NbMn2Te6 [C2/m] by r2SCAN+rVV10 (remark: doubtful: it relaxed to a cell whose proportions differ from the given one's by over 8%; without LO-TO splitting) => highest-frequency Γ mode without LO–TO splitting 227 cm-1